Calculated properties

MgTi2O5 in No. 15, at 600 K / r²SCAN / third- to second-order force ratio F_3/F_2 in percent at classical thermal displacements: 21 / percent 4-phonon contribution to τ⁻¹ of heat-carrying phonons: 11 / percentage of κ_lat carried by phonon coherences: 29
CaMg2Ti2O7 in No. 36, at 600 K / r²SCAN / third- to second-order force ratio F_3/F_2 in percent at classical thermal displacements: 20 / percent 4-phonon contribution to τ⁻¹ of heat-carrying phonons: 16 / percentage of κ_lat carried by phonon coherences: 53
PdCr2O6 in Pnnm, at 600 K / r2SCAN+U / third- to second-order force ratio F_3/F_2 in percent at classical thermal displacements: 18 / percent 4-phonon contribution to τ⁻¹ of heat-carrying phonons: 4 / percentage of κ_lat carried by phonon coherences: 4
Sr3CaMn2O5S2 in No. 119, at 600 K / r²SCAN / third- to second-order force ratio F_3/F_2 in percent at classical thermal displacements: 23 / percent 4-phonon contribution to τ⁻¹ of heat-carrying phonons: 17 / percentage of κ_lat carried by phonon coherences: 22
SmEr3S6 in No. 11, at 600 K / r²SCAN / third- to second-order force ratio F_3/F_2 in percent at classical thermal displacements: 24 / percent 4-phonon contribution to τ⁻¹ of heat-carrying phonons: 8 / percentage of κ_lat carried by phonon coherences: 15
Zn2Si2SbAs3 in No. 5, at 300 K / r²SCAN / third- to second-order force ratio F_3/F_2 in percent at classical thermal displacements: 17 / percent 4-phonon contribution to τ⁻¹ of heat-carrying phonons: 10 / percentage of κ_lat carried by phonon coherences: 0.00
CsCuS in Cmcm, at 300 K / r2SCAN+rVV10 / third- to second-order force ratio F_3/F_2 in percent at classical thermal displacements: 26 / percent 4-phonon contribution to τ⁻¹ of heat-carrying phonons: 18 / percentage of κ_lat carried by phonon coherences: 6
Ca4Bi2Te in No. 122, at 300 K / r2SCAN+rVV10 / third- to second-order force ratio F_3/F_2 in percent at classical thermal displacements: 19 / percent 4-phonon contribution to τ⁻¹ of heat-carrying phonons: 6 / percentage of κ_lat carried by phonon coherences: 11
MgZnPdO4 in Imma, at 300 K / r²SCAN / third- to second-order force ratio F_3/F_2 in percent at classical thermal displacements: 15 / percent 4-phonon contribution to τ⁻¹ of heat-carrying phonons: 6 / percentage of κ_lat carried by phonon coherences: 1
t-AlF3, at 300 K / r²SCAN / third- to second-order force ratio F_3/F_2 in percent at classical thermal displacements: 15 / percent 4-phonon contribution to τ⁻¹ of heat-carrying phonons: 12 / percentage of κ_lat carried by phonon coherences: 31
Li6TeO6 in No. 148, at 300 K / r²SCAN / third- to second-order force ratio F_3/F_2 in percent at classical thermal displacements: 17 / percent 4-phonon contribution to τ⁻¹ of heat-carrying phonons: 23 / percentage of κ_lat carried by phonon coherences: 17
CaCuP2O7 in No. 14, at 300 K / r²SCAN / third- to second-order force ratio F_3/F_2 in percent at classical thermal displacements: 14 / percent 4-phonon contribution to τ⁻¹ of heat-carrying phonons: 6 / percentage of κ_lat carried by phonon coherences: 18
CaIn2TiO6 in No. 146, at 300 K / r²SCAN / third- to second-order force ratio F_3/F_2 in percent at classical thermal displacements: 16 / percent 4-phonon contribution to τ⁻¹ of heat-carrying phonons: 5 / percentage of κ_lat carried by phonon coherences: 5
AgCu2TaS4 in No. 111, at 600 K / r²SCAN / third- to second-order force ratio F_3/F_2 in percent at classical thermal displacements: 27 / percent 4-phonon contribution to τ⁻¹ of heat-carrying phonons: 30 / percentage of κ_lat carried by phonon coherences: 8
Ba2YbSbO6 in Fm-3m, at 300 K / r²SCAN / third- to second-order force ratio F_3/F_2 in percent at classical thermal displacements: 14 / percent 4-phonon contribution to τ⁻¹ of heat-carrying phonons: 18 / percentage of κ_lat carried by phonon coherences: 5
NiAlCrO4 in No. 76, at 600 K / r2SCAN+U / third- to second-order force ratio F_3/F_2 in percent at classical thermal displacements: 20 / percent 4-phonon contribution to τ⁻¹ of heat-carrying phonons: 6 / percentage of κ_lat carried by phonon coherences: 20